{"compound": "TiSi2", "space_group": "Cmcm", "system": "interstitial Cr (Cr_{i})", "method": "optB86b-vdW on r²SCAN geometries", "remark": "not checked against measurements", "heat of solution of Cr from bulk chromium [eV]": 1.83}
{"compound": "Ni2Si", "space_group": "Pnma", "system": "S trapped at a vacancy of Ni, lowest of the inequivalent Ni sites, S coordinated by 8 Ni, one Si atom relocated from its own site to an Ni site, vacancy formation included, S from H2S releasing H2, removed Ni referenced to the pure element", "method": "r²SCAN+rVV10 on rescaled r²SCAN geometries", "remark": "not checked against measurements", "solution energy E_sol excluding zero-point energy [eV]": 3.26, "energy of solution corrected for zero-point vibrations using r2SCAN frequencies [eV]": 3.18}
{"compound": "ZrN", "space_group": "Fm-3m", "system": "Bi substitutional on Zr (Bi_{Zr}), chemical potentials bounded by the elemental phases or spontaneous vacancy formation, competing compounds not considered", "method": "RPBE on r²SCAN geometries", "remark": "not checked against measurements", "Bi impurity formation energy in the Zr-rich limit, referenced to bulk Bi [eV]": 6.64, "Bi impurity formation energy in the N-rich limit, referenced to bulk Bi [eV]": 4.67}
{"compound": "TiAlN2", "space_group": "I41/amd", "system": "I trapped at a vacancy of N, I next to 3 Al, 3 Ti and 10 N, vacancy formation included, I from HI releasing H2, removed N referenced to the pure element", "method": "PBEsol on rescaled r²SCAN geometries", "remark": "not checked against measurements; the small cell strains the trapped impurity, raising its energy", "solution energy E_sol excluding zero-point energy [eV]": 11.80, "energy of solution corrected for zero-point vibrations using r2SCAN frequencies [eV]": 11.84}
{"compound": "interstitial Ga atom in densified a-SiO2", "system": "charge state +3, EF at midgap, averaged over the lowest-energy site of each cell", "method": "HSE06 on r²SCAN geometries", "remark": "not checked against measurements; the glass is a bond-switching model", "solution energy relative to a free Ga atom [eV]": 2.23}
{"compound": "one excess La atom in amorphous Si-rich silicon nitride (SiN) hydrogenated to 13 at.% H", "system": "charge state +1, EF at midgap, averaged over the lowest-energy site of each cell", "method": "r²SCAN+rVV10 on r²SCAN geometries", "remark": "not checked against measurements; the glass is a bond-switching model", "incorporation energy with respect to bulk La [eV]": -1.70, "solution energy relative to a free La atom [eV]": -5.92}
{"compound": "CoSi2", "space_group": "Fm-3m", "system": "Ar trapped at a vacancy of Co, Ar next to 8 Si, including the vacancy's formation, Ar taken from Ar gas, removed Co referred to the pure element", "method": "RPBE on rescaled r²SCAN geometries", "remark": "not checked against measurements", "solution energy E_sol excluding zero-point energy [eV]": 8.14, "energy of solution corrected for zero-point vibrations using r2SCAN frequencies [eV]": 8.18}
{"compound": "OsAl", "space_group": "Pm-3m", "system": "Cd substitutional on Os (Cd_{Os}), chemical potentials bounded by the elemental phases or spontaneous vacancy formation, competing compounds not considered", "method": "optB86b-vdW on r²SCAN geometries", "remark": "not checked against measurements", "Cd impurity formation energy in the Os-rich limit, referenced to bulk Cd [eV]": 1.05, "Cd impurity formation energy in the Al-rich limit, referenced to bulk Cd [eV]": 0.31}
{"compound": "NbSi2", "space_group": "P6222", "system": "Sb substitutional on Si (Sb_{Si})", "method": "optB86b-vdW on r²SCAN geometries", "remark": "not checked against measurements", "solution energy of Sb relative to bulk Sb and bulk Si [eV]": 1.45}
{"compound": "single interstitial Ir atom in a-TiO2", "system": "charge state +3, EF at midgap, averaged over the lowest-energy site of each cell", "method": "PBEsol on r²SCAN geometries", "remark": "not checked against measurements; a learned potential made the glass", "incorporation energy with respect to bulk Ir [eV]": 0.40, "solution energy relative to a free Ir atom [eV]": -7.98}
{"compound": "Mo3Si", "space_group": "Pm-3n", "system": "interstitial Br, most stable site, Br next to 1 Si and 3 Mo, host Si displaced off the lattice sites, Br taken from Br2 gas", "method": "r²SCAN+rVV10 on rescaled r²SCAN geometries", "remark": "not checked against measurements; the small cell strains the interstitial, raising its energy", "solution energy E_sol excluding zero-point energy [eV]": 9.98, "energy of solution corrected for zero-point vibrations using r2SCAN frequencies [eV]": 10.01}
{"compound": "Ru2Al3", "space_group": "I4/mmm", "system": "Ni substitutional on Al (Ni_{Al}), most stable of the symmetry-inequivalent sites, chemical-potential limits from the pure elements or the onset of spontaneous vacancies, other compounds neglected", "method": "r²SCAN", "remark": "not checked against measurements", "Ni impurity formation energy in the Ru-rich limit, referenced to bulk Ni [eV]": 0.49, "Ni impurity formation energy in the Al-rich limit, referenced to bulk Ni [eV]": 1.77}